Simulation summary

* YZrAg [Cmcm]: r²SCAN unscreened plasma energy of free electrons 3.03 eV, least unscreened plasma energy over polarisations 2.21 eV, lowest plasmon 12.72 eV, plasmonic quality −ε1/ε2 at 633 nm 0.17, sunlight absorbed by an opaque piece 41 %, daylight through a 10 nm film 26 %
* Sc2PtAlS [P4/nmm]: r²SCAN unscreened plasma energy of free electrons 4.03 eV, least unscreened plasma energy over polarisations 1.83 eV, lowest plasmon 17.32 eV, plasmonic quality −ε1/ε2 at 633 nm 0.27, sunlight absorbed by an opaque piece 45 %, daylight through a 10 nm film 41 %
* NbV5C3 [C2/m, monoclinic]: r²SCAN unscreened plasma energy of free electrons 3.53 eV, least unscreened plasma energy over polarisations 3.28 eV, sunlight absorbed by an opaque piece 42 %, daylight through a 10 nm film 20 %, mean interband ε2 from 800 to 2500 nm 37
* ZrZnAl2 [P4/mmm, tetragonal]: r²SCAN unscreened plasma energy of free electrons 5.62 eV, least unscreened plasma energy over polarisations 5.51 eV, lowest plasmon 15.97 eV, interband onset 0.30 eV, sunlight absorbed by an opaque piece 47 %, daylight through a 10 nm film 20 %
* Y2Ir2In [C2/c, monoclinic]: r²SCAN unscreened plasma energy of free electrons 2.72 eV, least unscreened plasma energy over polarisations 2.23 eV, lowest plasmon 12.71 eV, sunlight absorbed by an opaque piece 48 %, daylight through a 10 nm film 25 %, width of hyperbolic range 0.00 eV
* Y2Pd9Ag [P4/mmm, tetragonal]: r²SCAN unscreened plasma energy of free electrons 3.72 eV, least unscreened plasma energy over polarisations 3.14 eV, lowest plasmon 8.33 eV, sunlight absorbed by an opaque piece 45 %, daylight through a 10 nm film 24 %, width of hyperbolic range 0.00 eV
* Sr2Ga2Al [C2/m, monoclinic]: r²SCAN unscreened plasma energy of free electrons 2.67 eV, least unscreened plasma energy over polarisations 1.65 eV, lowest plasmon 11.89 eV, sunlight absorbed by an opaque piece 46 %, daylight through a 10 nm film 22 %, width of hyperbolic range 0.00 eV
* La2InSb4 [P-4m2, tetragonal]: r2SCAN+rVV10 unscreened plasma energy of free electrons 3.87 eV, least unscreened plasma energy over polarisations 1.52 eV, lowest plasmon 13.71 eV, sunlight absorbed by an opaque piece 51 %, daylight through a 10 nm film 27 %, width of hyperbolic range 0.00 eV
* Ti2Rh2In3 [R-3m, rhombohedral]: r²SCAN unscreened plasma energy of free electrons 3.10 eV, least unscreened plasma energy over polarisations 2.45 eV, lowest plasmon 13.14 eV, sunlight absorbed by an opaque piece 48 %, daylight through a 10 nm film 26 %, width of hyperbolic range 0.00 eV
* CaYPt2 [Pmn2_1, orthorhombic]: r²SCAN unscreened plasma energy of free electrons 3.47 eV, lowest plasmon 10.05 eV, sunlight absorbed by an opaque piece 48 %, daylight through a 10 nm film 28 %, width of hyperbolic range 0.00 eV, mean interband ε2 from 800 to 2500 nm 24
* TaNb4Ga3 [I4/mcm, tetragonal]: r²SCAN unscreened plasma energy of free electrons 2.60 eV, least unscreened plasma energy over polarisations 1.93 eV, lowest plasmon 19.66 eV, sunlight absorbed by an opaque piece 43 %, daylight through a 10 nm film 18 %, width of hyperbolic range 0.00 eV
* BaRhBN [P4/nmm, tetragonal]: r²SCAN unscreened plasma energy of free electrons 3.90 eV, least unscreened plasma energy over polarisations 0.71 eV, lowest plasmon 20.83 eV, sunlight absorbed by an opaque piece 53 %, daylight through a 10 nm film 47 %, width of hyperbolic range 1.02 eV
* LaPd4Ga2 [P4_2/mnm, tetragonal]: r²SCAN unscreened plasma energy of free electrons 3.96 eV, least unscreened plasma energy over polarisations 3.23 eV, plasmonic quality −ε1/ε2 at 633 nm 0.28, sunlight absorbed by an opaque piece 39 %, daylight through a 10 nm film 24 %, width of hyperbolic range 0.00 eV
* Hf4AlC2O [P-6m2, hexagonal]: r²SCAN unscreened plasma energy of free electrons 3.02 eV, least unscreened plasma energy over polarisations 2.07 eV, lowest plasmon 17.67 eV, sunlight absorbed by an opaque piece 48 %, daylight through a 10 nm film 27 %, width of hyperbolic range 0.00 eV
* Sc2AlB6 [Pbam, orthorhombic]: r²SCAN unscreened plasma energy of free electrons 3.37 eV, least unscreened plasma energy over polarisations 1.93 eV, lowest plasmon 20.20 eV, sunlight absorbed by an opaque piece 48 %, daylight through a 10 nm film 36 %, width of hyperbolic range 0.00 eV
* PaNiBN [P4/nmm, tetragonal]: r²SCAN unscreened plasma energy of free electrons 2.65 eV, least unscreened plasma energy over polarisations 0.75 eV, lowest plasmon 18.25 eV, sunlight absorbed by an opaque piece 48 %, daylight through a 10 nm film 29 %, width of hyperbolic range 0.10 eV